crystal  system  functional  remark  result
3-atom Fe cluster on CH<sub>3</sub>-terminated Si(111), with one CH<sub>3</sub> per top-layer Si atom  lowest total energy among the structures sampled, no cluster-surface reaction  r2SCAN+rVV10  this method missed its lab check; an atom lies within the surface; the lowest form lies wholly beneath the top layer; the flat form isn't level  E<sub>form</sub> per atom (vs. bulk metal) 1.52 eV; mean adsorption energy per atom relative to free atoms (positive = exothermic) 3.36 eV
3-atom cobalt nucleus on the clean AlN(10-10) surface  lowest total energy among the structures sampled, no cluster-surface reaction  r2SCAN+rVV10  this method missed its lab check; the reference is hcp Co, though this method puts fcc lower  E<sub>form</sub> per atom (vs. bulk metal) 1.54 eV
a 3-atom Pd cluster on Ag(111)  lowest form found, unreacted with the surface  RPBE  the same calculation in r2SCAN+rVV10 missed its lab check; this method wrongly makes the bulk metal magnetic  E<sub>form</sub> per atom (vs. bulk metal) 0.74 eV
Ru_4 on hydroxylated monoclinic HfO<sub>2</sub>(-111) (2.3 terminal, 2.3 bridging OH per nm²)  lowest total energy among the structures sampled, no cluster-surface reaction  r2SCAN+rVV10  this method missed its lab check; rests on an intact structure that is metastable against reacting with the surface  E<sub>form</sub> per atom (vs. bulk metal) 2.88 eV; mean adsorption energy per atom relative to free atoms (positive = exothermic) 3.79 eV; binding energy relative to separate adsorbed clusters of 2 and 2 atoms (positive if bound) 3.06 eV
Nb4 cluster adsorbed on the bare TiN(111) surface with Ti termination  lowest total energy among the structures sampled, no cluster-surface reaction  r2SCAN+rVV10  this method missed its lab check; the slab's magnetism may be an artefact  E<sub>form</sub> per atom (vs. bulk metal) 0.79 eV; mean adsorption energy per atom relative to free atoms (positive = exothermic) 5.97 eV; binding energy relative to separate adsorbed clusters of 2 and 2 atoms (positive if bound) 0.79 eV